r²SCAN run on UPt2Si (Pnma) finished: largest atomic moment = 2.23 μB, magnetisation = 0.00 T, size of the spin polarisation at Fermi level = 0.00 %, lead of parallel spins over the best other order = -17 meV per magnetic atom
r²SCAN run on CsCl-type TaMo finished: formation energy = -0.20 eV/atom
the study of a defect (r²SCAN, against HSE06's band edges) run on Zn2SiO4 (I-42d), P_{i} center finished: defect's formation energy in mid-gap, under the growth that favours it = 3.78 eV, interstitial's formation energy in mid-gap, from its element = 3.15 eV
r²SCAN run on Ni3Cu (I4/mmm), O_{i} center finished: binding energy of one added O atom = -0.15 eV, volume that one added O atom takes up = 10.5 Å³, change of the cell's net moment with one O atom added = 0.71 μB
HSE run on LiGe3P3 (Pmc21) finished: calculated band gap = 1.48 eV
r²SCAN+rVV10 run on Na2HgSiTe4 (I-4), (100) surface finished: surface energy = 0.25 J/m2
r²SCAN+rVV10 run on Hf2Te3 (R-3), (2-1-13)-oriented surface finished: surface energy = 0.69 J/m2
the study of doping limits (r²SCAN+rVV10, against HSE06's band edges) run on HgZn3Te4 (P-43m) finished: n-type doping limit below the conduction-band bottom = 0.40 eV, p-type doping limit above the valence-band top = -0.44 eV, lower doping limit = -0.44 eV
r²SCAN+rVV10 run on K2NiF4-type Ba2ZrS4, (110)-oriented surface finished: surface energy = 0.61 J/m2
HSE run on Li2MnBr6 (R-3) finished: calculated band gap = 1.27 eV
r²SCAN+rVV10 run on USbSe4 (C2/m) finished: volume = 29.4 Å³/atom
r²SCAN+rVV10 run on Ge2Sb2S5 (P-3m1) finished: formation energy = -0.18 eV/atom
r²SCAN run on La3Si (Pnma) finished: volume = 32.9 Å³/atom
r²SCAN run on InGaBi2 (I-42d), (110)-oriented surface finished: work function = 4.18 eV
r²SCAN run on Ti4Ga2AlGe5 (I-4m2), neutral V_{Ti} center, titanium-rich environment finished: formation energy = 2.56 eV
r²SCAN run on LiSCN (Pnma), (111) surface finished: surface energy = 0.12 J/m2
r²SCAN run on Ba2Gd2O5 (P4mm) finished: volume = 18.9 Å³/atom
r²SCAN+rVV10 run on Dy2PbTe (I41/amd) finished: density = 9.22 g/cm³, energy above competing phases = -26 meV/atom, states at Fermi level = 0.14 per eV per atom
r²SCAN run on Ta2W (I4/mmm), (110)-oriented surface finished: surface energy = 2.85 J/m2
optB86b-vdW run on Ta2Te (P4/nmm) finished: volume = 21.5 Å³/atom
r²SCAN+U run on Ni10SnGeO8(BO3)4 (P21/m) finished: magnetic moment = 0.00 μB/atom
r²SCAN run on Cu2MgGeSe4 (I-4), (110) surface finished: surface energy = 0.76 J/m2
GGA-PBEsol run on Sc9Al3O2 (P-3m1) finished: volume = 17.8 Å³/atom
r²SCAN run on YZrGa (P63/mmc) finished: volume = 22.9 Å³/atom